Computed values

Formula	Case	Theory	Remark	Result
In-Gd co-doped h-BN-like AlN (8.33% In, 8.33% Gd of cation sites), constrained to be planar	fully relaxed, single Al40In4Gd4N48 SQS	PBEsol	not checked against measurements	cell length a 3.395 Å; unit-cell parameter c 4.350 Å
ZnO (zinc oxide)	Ir substitutional on Zn (Ir_Zn), charge 0, spin 3/2, about C3v symmetry, nucleus: Ir with 4 O at 2.13 to 2.15 Å, part of the defect and with the most spin	HSE06	transition-metal guests' couplings missed their lab check; much of the isotropic part may be the PAW potential's error; the PAW potential made test molecules' isotropic parts too large; the orbital term is left out, and may be large; the isotropic part lacks core polarization; in a test radical the isotropic part was over 25% off the all-electron value	¹⁹³Ir A-tensor principal component of least magnitude -93.1 MHz; principal value of A(¹⁹³Ir) of intermediate magnitude -95.9 MHz; principal ¹⁹³Ir hyperfine coupling constant (largest in magnitude) -95.9 MHz
zircon-type hafnium silicate	As interstitial migration, path: the lowest for long-range travel, charge +3	PBEsol	a rival form or path lies close; not checked against measurements	lowest principal component of the activation elastic dipole tensor, transition state minus the orientation average of the ground state (positive if the crystal expands) -8.3 eV; ΔP2 (ΔP1 ≤ ΔP2 ≤ ΔP3), principal values of the saddle-point elastic dipole minus the orientation-averaged ground-state dipole, positive = expansive -2.7 eV; highest principal value of the activation elastic dipole tensor (saddle point minus orientation-averaged ground state, positive for expansion) 6.1 eV
clean monoclinic WO3(001)	reaction InMe3 → InMe2* + Me* (dissociative adsorption), A = 1.08 nm² per surface cell	HSE06-D3(BJ)//r2SCAN+rVV10	r2SCAN+rVV10 missed its lab check on barriers; a higher saddle may lie on the way; a lower path may exist; the saddle covers only a later part of the step	activation barrier from the start of the path 0.43 eV; apparent barrier referenced to separated reactants -0.38 eV; overall energy barrier (largest rise from any state to a later one) 0.45 eV